Relaxed structures from a DFT study of an N dangling bond (backed by two Ga and one Al) near the interface of Si3N4 on the polar faces of Al0.25Ga0.75N

They can include metastable forms and reference structures, such as a clean host or a free molecule. Learned potentials proposed many of the starting structures, and made any amorphous part.

A reaction's end (Al20Ga55H23N146Si50), relaxed in r2SCAN:
294
Lattice="11.4786 0 0 -0.4415 11.4701 0 -0.3003 -0.2072 23.7841" pbc="T T T"
H 7.282 10.307 0.018
N 10.199 1.202 0.472
N 0.046 6.633 0.535
N 9.178 4.409 0.678
N 6.992 1.98 0.779
N 3.834 2.715 0.833
N 0.753 3.524 0.835
N 6.095 5.025 0.77
N 2.126 8.9 0.845
N 10.566 9.683 0.817
N 4.306 11.078 0.772
N 1.638 0.418 0.941
N 8.309 7.371 0.918
N 5.257 8.041 0.927
N 3.106 5.803 0.959
N 7.472 10.422 1.002
Ga 8.744 2.498 1.239
Al 0.407 1.681 1.35
Ga 10.145 7.859 1.328
Al 9.253 10.97 1.309
Ga 6.539 0.277 1.418
Ga 3.362 0.894 1.433
Ga 5.691 3.187 1.397
Ga 10.954 4.874 1.396
Ga 7.84 5.572 1.445
Ga 1.793 7.05 1.376
Al 0.841 10.19 1.412
Ga 2.581 4.093 1.459
Al 4.771 6.267 1.46
Ga 6.996 8.633 1.549
Ga 3.907 9.329 1.493
N 8.792 2.515 3.248
N 9.23 10.938 3.228
N 0.36 1.756 3.267
N 10.967 4.846 3.308
N 10.106 7.843 3.288
N 0.863 10.078 3.322
N 6.53 0.206 3.366
N 3.493 0.954 3.38
N 5.664 3.32 3.355
N 2.578 4.054 3.405
N 7.828 5.547 3.367
N 4.828 6.327 3.377
N 1.738 7.112 3.371
N 3.9 9.32 3.419
N 6.954 8.614 3.455
Ga 1.686 0.447 3.917
Ga 10.1 1.242 3.938
Ga 7 2.013 3.928
Ga 9.205 4.286 3.949
Al 3.044 5.828 3.923
Ga 10.549 9.65 3.927
Ga 3.905 2.753 3.987
Ga 0.806 3.518 3.964
Al 6.091 5.055 3.974
Ga -0.031 6.609 3.99
Ga 8.337 7.342 3.976
Al 5.22 8.079 4.013
Al 2.139 8.857 3.994
Ga 7.459 10.436 3.967
Ga 4.346 11.144 4.031
N 3 5.843 5.849
N 1.695 0.461 5.89
N 10.099 1.228 5.891
N 6.99 1.957 5.899
N 3.897 2.75 5.929
N 0.776 3.544 5.919
N 9.255 4.3 5.898
N 6.109 5.042 5.859
N -0.029 6.558 5.94
N 8.338 7.359 5.912
N 5.193 8.13 5.892
N 2.166 8.852 5.896
N 10.537 9.652 5.878
N 7.424 10.457 5.919
N 4.371 11.13 5.982
Al 6.549 0.213 6.53
Ga 8.763 2.499 6.511
Ga 5.671 3.258 6.533
Ga 2.571 4.051 6.522
Al 10.984 4.802 6.521
Ga 7.876 5.557 6.496
Ga 4.776 6.319 6.516
Al 1.723 7.095 6.49
Ga 10.116 7.874 6.531
Ga 6.979 8.644 6.502
Al 3.895 9.366 6.522
Ga 0.833 10.146 6.547
Ga 9.213 10.916 6.54
Ga 3.455 0.964 6.562
Ga 0.386 1.738 6.557
N 6.538 0.216 8.433
N 10.993 4.79 8.416
N 7.828 5.553 8.431
N 1.727 7.096 8.379
N 6.946 8.626 8.446
N 3.923 9.329 8.411
N 3.423 1.001 8.524
N 0.419 1.7 8.527
N 8.759 2.502 8.452
N 5.632 3.283 8.49
N 2.612 4.006 8.482
N 4.829 6.315 8.475
N 10.108 7.911 8.472
N 0.848 10.192 8.52
N 9.213 10.915 8.492
Ga 9.201 4.311 9.027
Al 6.108 5.032 9.049
Ga -0.037 6.603 9.025
Ga 8.316 7.36 9.012
Al 5.223 8.091 9.027
Ga 10.089 1.235 9.109
Ga 6.982 1.998 9.091
Al 3.899 2.756 9.102
Ga 0.843 3.517 9.132
Ga 3.022 5.814 9.088
Ga 2.155 8.857 9.111
Ga 7.429 10.408 9.082
Ga 4.31 11.134 9.064
Al 1.719 0.454 9.168
Ga 10.561 9.693 9.188
N 6.128 5.002 10.942
N -0.017 6.643 10.947
N 8.343 7.381 10.921
N 5.21 8.088 10.913
N 3.903 2.765 11.001
N 9.194 4.313 10.95
N 2.964 5.842 11.035
N 7.431 10.411 11.043
N 4.262 11.05 11.004
N 1.688 0.455 11.093
N 10.069 1.296 11.053
N 7.039 1.981 11.062
N 0.818 3.495 11.131
N 2.179 8.806 11.078
N 10.558 9.755 11.207
Ga 10.966 4.867 11.525
Ga 6.465 0.167 11.587
Al 8.786 2.579 11.577
Ga 5.67 3.23 11.629
Ga 7.86 5.621 11.58
Ga 4.783 6.273 11.554
Ga 10.098 7.901 11.599
Ga 6.982 8.597 11.56
Al 3.928 9.268 11.604
Ga 3.476 0.969 11.71
Al 0.352 1.707 11.653
Al 1.669 7.071 11.674
Ga 2.603 4.058 11.781
Ga 9.13 11.025 11.755
Ga 0.943 10.118 11.867
H 0.227 1.509 13.231
H 3.725 1.127 13.288
N 6.091 0.008 13.418
N 8.94 2.946 13.383
N 6.976 8.284 13.447
N 10.79 5.203 13.45
N 8.071 5.772 13.495
N 5.004 6.112 13.451
N 1.391 7.153 13.546
N 9.989 7.82 13.492
N 4.054 8.695 13.553
N 5.572 3.144 13.724
N 2.949 4.278 13.655
N 9.019 -0.002 13.8
N 1.571 9.834 13.812
H 6.545 3.395 13.941
H -0.02 4.536 13.87
Si 9.144 4.567 13.932
H 4.258 9.63 13.947
Si 8.391 7.417 14.003
Si 5.485 7.621 14.04
Si -0.218 6.843 14.112
Si 4.552 4.659 14.209
H 0.439 2.652 14.291
Si 2.379 8.346 14.313
Si 5.6 1.344 14.443
H 9.318 10.973 14.352
Si 6.954 11.185 14.481
Si 8.835 1.723 14.563
N 0.547 3.39 15
N 7.256 1.386 15.141
Si 2.168 3.9 15.117
Si 0.891 10.607 15.105
N 1.521 0.808 15.374
N 10.665 10.651 15.528
N 9.197 4.322 15.6
N 3.366 2.74 15.705
N 8.46 7.86 15.71
N 4.654 0.466 15.767
N 10.09 1.838 15.767
N 5.684 7.657 15.752
N 6.584 10.179 15.785
N 4.705 4.839 15.941
N -0.39 6.793 15.864
Si 10.611 3.459 16.024
N 2.802 8.049 16.003
Si -0.105 0.811 16.133
Si 3.019 1.18 16.14
H 9.037 5.115 16.206
N 1.944 5.255 16.244
Si 7.031 8.591 16.292
Si 9.799 7.586 16.746
Si 4.366 7.931 16.744
N 1.278 10.024 16.746
Si 4.535 3.348 16.835
Si 5.264 10.866 16.774
H 6.422 2.07 16.919
Si 3.438 5.396 17.05
Si 0.493 5.754 17
Si -0.373 10.201 17.148
Si 2.503 9.167 17.447
N 4.24 9.578 17.382
N 11.068 4.211 17.465
N 5.696 2.371 17.576
H 6.801 6.047 17.69
N 2.593 1.354 17.79
N 10.291 8.919 17.789
N -0.15 0.318 17.859
N 9.389 6.435 17.938
N 4.05 6.704 17.947
N 6.852 0.124 18.027
N 7.08 8.77 18.005
N 3.49 4.006 18.051
H 2.033 0.618 18.193
N 0.593 6.752 18.433
H 8.746 2.138 18.491
Si 7.919 5.993 18.645
Si 7.369 10.363 18.731
Si 2.665 2.736 18.791
Si 10.056 3.888 18.904
Si 5.917 1.282 19.004
N 9.637 2.207 18.977
N 8.348 4.429 19.192
Si 10.558 6.514 19.222
N 2.1 8.85 19.184
Si 10.358 0.687 19.274
N 8.973 10.675 19.359
Si 10.103 9.299 19.492
Si 6.496 8.128 19.568
Si 4.267 6.281 19.668
N 4.975 -0.052 19.804
N 1.285 3.03 19.816
Si 1.594 7.268 19.782
N 10.921 4.98 19.93
N 3.795 2.313 19.989
N 5.419 4.909 20.017
N 2.55 5.856 20.107
N 7.491 6.863 20.1
N 4.887 7.93 20.116
N 6.391 2.481 20.227
N 9.888 7.775 20.166
N 6.636 9.758 20.17
Si 7.108 4.045 20.292
N 2.136 0.323 20.361
N -0.034 9.891 20.446
Si 1.711 10.068 20.427
Si 1.118 4.657 20.461
Si 3.769 0.747 20.65
Si 4.887 3.378 20.611
Si 4.781 9.748 20.648
Si 1.122 1.601 20.905
N 10.983 0.938 20.995
H -0.394 10.704 20.964
Si 8.688 7.376 21.321
N 0.688 7.369 21.398
H 0.147 8.232 21.356
N 3.136 9.891 21.518
Si 7.258 10.098 21.769
N 8.365 0.287 22.014
N 7.353 4.311 22.032
N 0.776 4.835 22.179
N 9.543 6.033 22.215
N 8.202 8.75 22.175
N 4.071 0.947 22.329
N 4.509 3.657 22.27
H 3.391 7.522 22.335
N 5.527 10.152 22.256
H 7.562 0.83 22.353
Si 9.806 1.259 22.371
N 1.668 2.301 22.391
N 10.112 3.039 22.377
H 5.518 6.142 22.394
Si -0.166 6.246 22.495
Si 8.96 4.405 22.686
H 3.244 6.877 22.679
Si 5.777 4.749 22.799
Si 4.048 10.833 22.807
Si 3.423 2.418 22.895
Si 0.373 3.355 22.895
H 1.9 8.672 23.608
H 10.216 9.453 23.577
H 7.948 7.323 23.692
H 4.983 7.883 23.691

A reaction's end (Al20Ga55H23N146Si50), relaxed in r2SCAN:
294
Lattice="11.4786 0 0 -0.4415 11.4701 0 -0.3003 -0.2072 23.7841" pbc="T T T"
H 7.284 10.308 0.017
N 10.199 1.202 0.472
N 0.046 6.633 0.534
N 9.177 4.409 0.677
N 6.992 1.98 0.779
N 3.834 2.715 0.832
N 0.753 3.524 0.835
N 6.095 5.025 0.769
N 2.126 8.9 0.844
N 10.566 9.683 0.817
N 4.306 11.078 0.772
N 1.638 0.418 0.941
N 8.309 7.371 0.918
N 5.257 8.041 0.927
N 3.106 5.803 0.958
N 7.473 10.422 1.003
Ga 8.743 2.498 1.239
Al 0.407 1.681 1.35
Ga 10.145 7.859 1.327
Al 9.253 10.97 1.309
Ga 6.539 0.276 1.418
Ga 3.362 0.894 1.433
Ga 5.691 3.187 1.396
Ga 10.954 4.874 1.396
Ga 7.84 5.573 1.444
Ga 1.792 7.05 1.376
Al 0.842 10.19 1.412
Ga 2.581 4.094 1.459
Al 4.771 6.267 1.459
Ga 6.996 8.633 1.548
Ga 3.907 9.329 1.493
N 8.792 2.515 3.248
N 9.23 10.939 3.228
N 0.36 1.756 3.266
N 10.967 4.846 3.308
N 10.106 7.843 3.288
N 0.863 10.078 3.321
N 6.53 0.206 3.366
N 3.493 0.954 3.38
N 5.664 3.32 3.354
N 2.577 4.054 3.405
N 7.828 5.547 3.367
N 4.828 6.327 3.376
N 1.738 7.112 3.371
N 3.9 9.32 3.419
N 6.954 8.614 3.455
Ga 1.686 0.447 3.917
Ga 10.1 1.242 3.938
Ga 7 2.013 3.928
Ga 9.205 4.286 3.948
Al 3.044 5.828 3.923
Ga 10.549 9.65 3.927
Ga 3.905 2.753 3.986
Ga 0.806 3.518 3.964
Al 6.091 5.055 3.974
Ga -0.031 6.609 3.989
Ga 8.337 7.342 3.976
Al 5.22 8.079 4.013
Al 2.139 8.857 3.994
Ga 7.459 10.436 3.967
Ga 4.346 11.143 4.03
N 3 5.843 5.848
N 1.695 0.461 5.889
N 10.099 1.227 5.891
N 6.99 1.957 5.899
N 3.897 2.75 5.928
N 0.776 3.544 5.918
N 9.255 4.3 5.898
N 6.109 5.042 5.858
N -0.029 6.558 5.94
N 8.338 7.359 5.911
N 5.193 8.13 5.892
N 2.165 8.852 5.895
N 10.537 9.652 5.878
N 7.424 10.456 5.919
N 4.371 11.129 5.982
Al 6.549 0.213 6.529
Ga 8.763 2.499 6.51
Ga 5.671 3.258 6.532
Ga 2.571 4.051 6.521
Al 10.984 4.802 6.52
Ga 7.876 5.557 6.496
Ga 4.776 6.319 6.516
Al 1.723 7.095 6.49
Ga 10.116 7.874 6.53
Ga 6.979 8.644 6.502
Al 3.895 9.366 6.521
Ga 0.833 10.146 6.547
Ga 9.213 10.916 6.54
Ga 3.455 0.964 6.561
Ga 0.386 1.738 6.556
N 6.537 0.216 8.432
N 10.993 4.79 8.416
N 7.828 5.553 8.431
N 1.727 7.096 8.379
N 6.946 8.626 8.445
N 3.923 9.329 8.411
N 3.423 1.001 8.524
N 0.419 1.7 8.527
N 8.759 2.502 8.452
N 5.632 3.283 8.49
N 2.612 4.006 8.482
N 4.829 6.315 8.474
N 10.108 7.911 8.471
N 0.847 10.192 8.52
N 9.213 10.915 8.491
Ga 9.2 4.311 9.027
Al 6.108 5.032 9.048
Ga -0.038 6.603 9.025
Ga 8.316 7.36 9.012
Al 5.223 8.09 9.027
Ga 10.088 1.235 9.108
Ga 6.982 1.998 9.09
Al 3.899 2.756 9.101
Ga 0.842 3.517 9.131
Ga 3.022 5.814 9.088
Ga 2.155 8.857 9.111
Ga 7.429 10.408 9.081
Ga 4.31 11.134 9.063
Al 1.719 0.454 9.168
Ga 10.56 9.693 9.188
N 9.194 4.313 10.949
N 6.128 5.001 10.941
N -0.017 6.643 10.947
N 8.343 7.381 10.92
N 5.21 8.088 10.913
N 3.902 2.765 11.001
N 2.964 5.842 11.035
N 7.431 10.411 11.043
N 4.262 11.049 11.003
N 1.687 0.455 11.093
N 10.069 1.296 11.052
N 7.039 1.981 11.061
N 0.817 3.495 11.13
N 2.179 8.806 11.078
N 10.558 9.755 11.206
Ga 10.966 4.867 11.524
Ga 6.464 0.167 11.587
Al 8.786 2.579 11.577
Ga 5.67 3.23 11.629
Ga 7.86 5.621 11.579
Ga 4.783 6.273 11.553
Ga 10.098 7.901 11.598
Ga 6.982 8.597 11.559
Al 3.927 9.268 11.604
Ga 3.476 0.969 11.709
Al 0.352 1.707 11.653
Al 1.669 7.071 11.674
Ga 2.603 4.058 11.78
Ga 9.13 11.025 11.755
Ga 0.943 10.117 11.866
H 0.227 1.508 13.23
H 3.725 1.126 13.288
N 6.09 0.008 13.418
N 8.94 2.946 13.383
N 10.79 5.203 13.45
N 6.976 8.284 13.446
N 8.071 5.772 13.495
N 5.004 6.112 13.45
N 1.39 7.153 13.545
N 9.988 7.82 13.491
N 4.054 8.695 13.553
N 5.573 3.144 13.723
N 2.949 4.278 13.654
N 9.019 -0.002 13.8
N 1.571 9.834 13.811
H 6.545 3.395 13.941
H -0.02 4.537 13.869
Si 9.144 4.567 13.931
H 4.258 9.63 13.947
Si 8.391 7.418 14.002
Si 5.485 7.621 14.039
Si -0.218 6.843 14.112
Si 4.552 4.659 14.208
H 0.439 2.652 14.29
Si 2.379 8.346 14.312
Si 5.599 1.344 14.442
H 9.317 10.973 14.352
Si 6.953 11.185 14.48
Si 8.835 1.723 14.562
N 0.546 3.39 14.999
N 7.255 1.386 15.14
Si 2.168 3.9 15.116
Si 0.891 10.607 15.105
N 1.521 0.808 15.374
N 10.665 10.651 15.527
N 9.197 4.322 15.599
N 3.366 2.74 15.704
N 8.459 7.86 15.709
N 4.654 0.466 15.766
N 10.09 1.838 15.766
N 5.684 7.657 15.751
N 6.584 10.179 15.784
N 4.704 4.839 15.94
N -0.39 6.794 15.863
Si 10.611 3.459 16.023
N 2.802 8.049 16.002
Si -0.105 0.811 16.132
Si 3.019 1.18 16.14
H 9.037 5.115 16.206
N 1.944 5.255 16.243
Si 7.031 8.591 16.291
Si 9.799 7.586 16.745
Si 4.366 7.931 16.744
N 1.278 10.024 16.745
Si 4.535 3.348 16.834
Si 5.264 10.866 16.773
H 6.422 2.069 16.919
Si 3.438 5.396 17.049
Si 0.492 5.754 16.999
Si -0.373 10.2 17.147
Si 2.503 9.167 17.447
N 4.239 9.578 17.382
N 11.068 4.211 17.464
N 5.696 2.371 17.576
H 6.802 6.048 17.689
N 2.593 1.354 17.789
N 10.291 8.919 17.788
N -0.15 0.318 17.858
N 9.389 6.435 17.937
N 4.05 6.704 17.946
N 6.851 0.124 18.027
N 7.08 8.77 18.005
N 3.49 4.006 18.05
H 2.032 0.618 18.192
N 0.593 6.752 18.433
H 8.747 2.138 18.488
Si 7.919 5.993 18.645
Si 7.369 10.363 18.731
Si 2.665 2.736 18.791
Si 10.056 3.888 18.903
Si 5.917 1.282 19.003
N 9.637 2.207 18.977
N 8.348 4.429 19.191
Si 10.558 6.514 19.221
N 2.1 8.85 19.183
Si 10.358 0.687 19.274
N 8.973 10.675 19.359
Si 10.103 9.299 19.491
Si 6.496 8.128 19.568
Si 4.267 6.281 19.668
N 4.976 -0.052 19.804
N 1.285 3.03 19.815
Si 1.593 7.268 19.781
N 10.921 4.98 19.929
N 3.794 2.314 19.99
N 5.419 4.909 20.017
N 2.55 5.856 20.107
N 7.49 6.862 20.1
N 4.887 7.93 20.115
N 6.39 2.481 20.227
N 9.888 7.774 20.165
N 6.636 9.758 20.169
Si 7.107 4.045 20.292
N 2.135 0.323 20.361
N -0.034 9.891 20.446
Si 1.711 10.068 20.427
Si 1.117 4.657 20.46
Si 3.769 0.747 20.65
Si 4.887 3.378 20.61
Si 4.781 9.748 20.648
Si 1.122 1.601 20.905
N 10.983 0.938 20.995
H -0.394 10.704 20.963
Si 8.688 7.376 21.32
N 0.688 7.369 21.398
H 0.146 8.232 21.355
N 3.135 9.892 21.518
Si 7.257 10.097 21.769
N 8.365 0.286 22.014
N 7.353 4.311 22.032
N 0.775 4.835 22.179
N 9.543 6.033 22.215
N 8.201 8.749 22.175
N 4.071 0.947 22.329
N 4.509 3.657 22.27
H 3.394 7.53 22.332
N 5.527 10.151 22.256
H 7.562 0.83 22.354
Si 9.806 1.259 22.371
N 1.667 2.301 22.391
N 10.112 3.039 22.377
H 5.518 6.142 22.395
Si -0.166 6.246 22.494
Si 8.96 4.405 22.686
H 3.248 6.884 22.675
Si 5.777 4.749 22.799
Si 4.048 10.833 22.806
Si 3.423 2.418 22.895
Si 0.373 3.355 22.895
H 1.9 8.672 23.607
H 10.215 9.453 23.576
H 7.948 7.323 23.691
H 4.984 7.883 23.691

A reaction's end (Al20Ga55H23N146Si50), relaxed in HSE06:
294
Lattice="11.4786 0 0 -0.4415 11.4701 0 -0.3003 -0.2072 23.7841" pbc="T T T"
H 7.306 10.304 0.02
N 10.201 1.203 0.472
N 0.044 6.633 0.529
N 9.178 4.409 0.675
N 6.995 1.979 0.8
N 3.835 2.715 0.83
N 0.756 3.525 0.833
N 6.095 5.024 0.768
N 10.567 9.683 0.829
N 4.308 11.074 0.766
N 8.312 7.373 0.921
N 5.257 8.04 0.937
N 2.125 8.902 0.857
N 1.639 0.417 0.957
N 3.105 5.805 0.977
N 7.477 10.42 1.007
Ga 8.747 2.499 1.242
Ga 10.146 7.859 1.333
Al 9.256 10.972 1.319
Ga 6.542 0.272 1.419
Ga 3.367 0.893 1.433
Al 0.409 1.681 1.354
Ga 5.691 3.189 1.398
Ga 10.956 4.874 1.391
Ga 7.839 5.574 1.443
Ga 1.789 7.051 1.38
Al 0.841 10.192 1.428
Ga 2.582 4.091 1.461
Al 4.772 6.266 1.467
Ga 3.906 9.328 1.498
Ga 6.998 8.631 1.554
N 9.231 10.938 3.236
N 0.361 1.757 3.271
N 8.795 2.516 3.251
N 10.967 4.847 3.305
N 10.106 7.841 3.294
N 0.864 10.077 3.333
N 6.53 0.203 3.368
N 3.498 0.954 3.381
N 5.665 3.32 3.357
N 2.578 4.052 3.407
N 7.83 5.547 3.367
N 4.831 6.327 3.383
N 1.735 7.112 3.374
N 3.901 9.321 3.424
N 6.955 8.614 3.46
Ga 1.69 0.448 3.916
Ga 10.101 1.243 3.941
Ga 7.001 2.011 3.926
Ga 9.207 4.286 3.949
Al 3.044 5.828 3.921
Ga 10.549 9.648 3.932
Ga 3.907 2.753 3.989
Ga 0.805 3.521 3.965
Al 6.093 5.053 3.977
Ga -0.031 6.607 3.993
Ga 8.336 7.34 3.98
Al 5.22 8.079 4.017
Al 2.142 8.854 3.999
Ga 7.457 10.436 3.971
Ga 4.348 11.143 4.035
N 3.001 5.841 5.848
N 1.697 0.461 5.89
N 10.1 1.226 5.893
N 6.991 1.956 5.899
N 3.898 2.749 5.93
N 0.776 3.543 5.919
N 9.255 4.299 5.9
N 6.111 5.04 5.862
N -0.03 6.557 5.943
N 8.338 7.358 5.916
N 5.195 8.128 5.896
N 2.166 8.851 5.9
N 10.537 9.65 5.883
N 7.425 10.455 5.923
N 4.371 11.129 5.985
Al 6.55 0.212 6.531
Ga 8.764 2.497 6.511
Ga 5.671 3.256 6.532
Ga 2.571 4.05 6.521
Al 10.985 4.8 6.523
Ga 7.877 5.556 6.498
Ga 4.776 6.318 6.514
Al 1.724 7.092 6.49
Ga 10.116 7.873 6.534
Ga 6.979 8.643 6.505
Al 3.897 9.364 6.523
Ga 0.834 10.146 6.547
Ga 9.213 10.916 6.543
Ga 3.455 0.963 6.563
Ga 0.387 1.737 6.556
N 6.539 0.215 8.435
N 10.993 4.788 8.418
N 7.829 5.551 8.433
N 1.728 7.093 8.38
N 6.947 8.625 8.448
N 3.924 9.327 8.413
N 3.425 0.999 8.524
N 0.418 1.699 8.526
N 8.759 2.5 8.453
N 5.633 3.282 8.49
N 2.612 4.006 8.481
N 4.828 6.313 8.474
N 10.107 7.909 8.475
N 0.847 10.189 8.519
N 9.213 10.913 8.494
Ga 9.2 4.308 9.027
Al 6.108 5.031 9.05
Ga -0.037 6.601 9.024
Ga 8.315 7.357 9.015
Al 5.224 8.087 9.027
Ga 10.089 1.234 9.107
Ga 6.982 1.997 9.09
Al 3.899 2.756 9.101
Ga 0.845 3.514 9.129
Ga 3.023 5.813 9.089
Ga 2.155 8.855 9.107
Ga 7.428 10.407 9.084
Ga 4.312 11.132 9.063
Al 1.719 0.452 9.165
Ga 10.561 9.692 9.189
N 6.128 4.998 10.943
N -0.019 6.64 10.947
N 8.342 7.379 10.923
N 5.211 8.083 10.915
N 3.902 2.763 11.001
N 9.195 4.311 10.951
N 2.964 5.84 11.036
N 7.43 10.409 11.047
N 4.265 11.045 11.003
N 1.687 0.45 11.088
N 10.068 1.294 11.05
N 7.038 1.979 11.061
N 0.82 3.495 11.125
N 2.177 8.805 11.075
N 10.557 9.753 11.208
Ga 10.968 4.863 11.524
Ga 6.465 0.166 11.591
Al 0.353 1.707 11.644
Al 8.786 2.577 11.575
Ga 5.669 3.227 11.627
Ga 7.86 5.617 11.579
Ga 4.782 6.269 11.555
Ga 10.097 7.898 11.6
Ga 6.982 8.593 11.562
Al 3.925 9.262 11.598
Ga 3.475 0.965 11.702
Al 1.668 7.07 11.674
Ga 2.603 4.056 11.78
Ga 9.131 11.026 11.752
Ga 0.942 10.116 11.863
H 0.237 1.506 13.223
H 3.71 1.12 13.285
N 6.095 0.025 13.424
N 8.942 2.945 13.381
N 6.973 8.273 13.448
N 10.794 5.198 13.451
N 8.074 5.765 13.493
N 5.007 6.101 13.453
N 1.385 7.156 13.545
N 9.984 7.811 13.492
N 4.051 8.686 13.551
N 5.569 3.138 13.731
N 2.946 4.279 13.657
N 9.018 0.005 13.806
N 1.569 9.833 13.812
H 6.539 3.393 13.945
H -0.02 4.534 13.874
Si 9.15 4.564 13.926
H 4.258 9.618 13.942
Si 8.388 7.408 14.004
Si 5.483 7.612 14.038
Si -0.222 6.839 14.111
Si 4.546 4.651 14.213
H 0.449 2.65 14.303
Si 2.376 8.347 14.31
H 9.316 10.984 14.358
Si 5.608 1.354 14.452
Si 6.954 11.196 14.487
Si 8.841 1.727 14.565
N 0.552 3.39 15.006
N 7.261 1.391 15.149
Si 2.171 3.907 15.123
Si 0.896 10.607 15.107
N 1.527 0.808 15.379
N 10.672 10.657 15.527
N 9.201 4.317 15.593
N 3.367 2.747 15.705
N 5.682 7.658 15.749
N 8.456 7.855 15.71
N 4.659 0.479 15.767
N 10.1 1.84 15.764
N 6.583 10.183 15.785
N 4.694 4.84 15.945
N -0.396 6.789 15.862
Si 10.615 3.461 16.022
N 2.802 8.05 16.002
Si -0.096 0.812 16.133
Si 3.024 1.186 16.142
H 9.038 5.107 16.201
N 1.938 5.256 16.251
Si 7.028 8.593 16.286
Si 9.797 7.584 16.744
Si 4.367 7.935 16.741
N 1.278 10.024 16.744
Si 4.529 3.35 16.839
Si 5.265 10.872 16.773
H 6.409 2.061 16.921
Si 0.481 5.754 17.001
Si 3.431 5.399 17.053
Si -0.372 10.203 17.146
Si 2.504 9.166 17.44
N 4.236 9.582 17.372
N 11.061 4.218 17.464
N 5.685 2.367 17.576
H 6.801 6.056 17.696
N 2.591 1.363 17.787
N 10.29 8.919 17.782
N -0.148 0.318 17.856
N 9.392 6.434 17.939
N 4.046 6.709 17.946
N 6.84 0.128 18.027
N 7.077 8.775 18.001
N 3.492 4.012 18.058
H 2.03 0.628 18.188
N 0.589 6.754 18.43
H 8.742 2.147 18.521
Si 7.922 5.998 18.648
Si 7.363 10.368 18.725
Si 2.67 2.738 18.795
Si 10.057 3.896 18.901
Si 5.902 1.289 19.004
N 9.647 2.215 18.975
N 8.35 4.435 19.196
Si 10.559 6.52 19.224
N 2.103 8.849 19.177
Si 10.362 0.69 19.272
N 8.971 10.68 19.349
Si 10.1 9.304 19.48
Si 6.496 8.131 19.563
Si 4.266 6.286 19.664
N 4.978 -0.052 19.804
N 1.293 3.036 19.82
Si 1.591 7.269 19.773
N 10.925 4.985 19.928
N 3.804 2.305 19.986
N 5.417 4.914 20.026
N 2.549 5.862 20.103
N 7.489 6.866 20.099
N 4.888 7.936 20.108
N 6.39 2.492 20.22
N 9.883 7.782 20.163
N 6.637 9.761 20.165
Si 7.102 4.059 20.292
N 2.135 0.326 20.354
N -0.031 9.895 20.428
Si 1.713 10.07 20.413
Si 1.119 4.665 20.459
Si 4.889 3.377 20.611
Si 4.783 9.754 20.641
Si 3.768 0.738 20.652
Si 1.126 1.607 20.902
H -0.388 10.705 20.947
N 10.987 0.939 20.995
Si 8.684 7.379 21.317
H 0.132 8.222 21.33
N 0.678 7.364 21.38
N 3.139 9.904 21.505
Si 7.259 10.096 21.764
N 8.374 0.279 22.019
N 7.352 4.315 22.032
N 0.773 4.834 22.177
N 9.54 6.033 22.21
N 8.193 8.745 22.174
N 5.528 10.154 22.247
H 7.57 0.827 22.342
N 4.067 0.945 22.329
N 4.509 3.651 22.27
H 3.383 7.528 22.334
Si 9.813 1.256 22.375
N 1.668 2.302 22.39
N 10.112 3.036 22.381
H 5.503 6.138 22.395
Si -0.173 6.242 22.485
Si 8.96 4.405 22.685
H 3.242 6.884 22.685
Si 5.774 4.747 22.796
Si 4.051 10.832 22.8
Si 3.422 2.416 22.892
Si 0.371 3.354 22.893
H 1.893 8.68 23.622
H 10.222 9.46 23.591
H 7.955 7.33 23.696
H 4.98 7.875 23.702
